Simulation summary

| formula | symmetry | theory | I 5p electron count per atom (filled states) | centre of gravity of the occupied I 5p states with respect to the top of the valence band [eV] |
|---|---|---|---|---|
| monoclinic I<sub>7</sub>In<sub>3</sub>Th | Cm | r²SCAN+rVV10 | 5.2 | -2.14 |